DFT results

crystal & symmetry & method & formation energy [eV per atom] & measured \\
\hline
CaYPt10 & Pmmm & r2SCAN & -0.67 & - \\
Ag$_2$BaZn$_2$ & #139 & r2SCAN & -0.20 & - \\
CoNiY & #74 & r2SCAN & -0.21 & - \\
Mg$_3$Pd$_3$Sc & #160 & r2SCAN & -0.62 & - \\
Pd2PtAl & I4/mcm & r2SCAN & -0.68 & - \\
K$_2$LiSe$_4$Ta & #70 & r2SCAN+rVV10 & -1.27 & - \\
AgF$_5$LiRh & #15 & r2SCAN & -2.01 & - \\
GaOF & P21/c & r2SCAN & -2.41 & - \\
CeCuEuSe$_2$Te & #63 & r2SCAN+rVV10 & -1.63 & - \\
ZnGa3Al2 & P-1 & r2SCAN & 0.11 & - \\
PtSc$_2$Zr & #63 & r2SCAN & -0.68 & - \\
CrH$_2$NpO$_6$ & #2 & r2SCAN+U & -1.99 & - \\
MnNb$_2$W & #123 & r2SCAN & 0.04 & - \\
TlNpCl5 & C2/c & r2SCAN+U & -1.82 & - \\
CuPrSn$_2$ & #63 & r2SCAN & -0.54 & - \\
AsGaSr$_2$Te$_5$ & #36 & r2SCAN+rVV10 & -0.99 & - \\
B$_{10}$Ca$_2$Pt & #55 & r2SCAN & -0.50 & - \\
PS$_2$ScSe$_2$ & #2 & r2SCAN+rVV10 & -0.97 & - \\
B2 nickel monoaluminide & #221 & r2SCAN & -0.68 & formation enthalpy = -28.3 kcal/mol (CsCl type, 298 K) \\
AcAuHSb & #156 & r2SCAN & -0.86 & - \\
Nb$_5$NiRu$_6$ & #71 & r2SCAN & -0.24 & - \\
Al$_2$HfLaNi$_4$ & #187 & r2SCAN & -0.53 & - \\
AgCl$_6$RbSb & #149 & r2SCAN+rVV10 & -1.18 & - \\
Cl$_4$InRb$_2$Tl & #10 & r2SCAN+rVV10 & -1.66 & - \\
CeO$_3$Ra & #74 & r2SCAN & -3.37 & - \\
RbCo2ScBr8 & C2/m & r2SCAN+U+rVV10 & -1.26 & - \\
IrMnMoSi & #216 & r2SCAN & -0.45 & - \\
Cs3PbU3Se8 & R-3m & r2SCAN+rVV10 & -1.49 & - \\
BaNNi & #62 & r2SCAN & -0.59 & - \\
Ta5Cu & Cmmm & r2SCAN & 0.10 & - \\
AgCa$_2$Ge$_4$Ir$_3$ & #115 & r2SCAN & -0.54 & - \\
C7H6BrN3O & P-1 & r2SCAN+rVV10 & -0.16 & - \\